Compound & Symmetry & Case & Theory & Remark & Defect formation energy [eV] \\
\hline
Si3Ge3N8 & Pm & neutral Ge vacancy (site 2 of 3), 28-atom cell, from the pure elements & DFT-PBE & - & 8.85 \\
SnPtS2Se2 & P2/m & neutral Pt-on-Se antisite, 24-atom cell, from the pure elements & vdW-DF-cx & doubtful: it includes the strain energy of another functional's geometry & 1.55 \\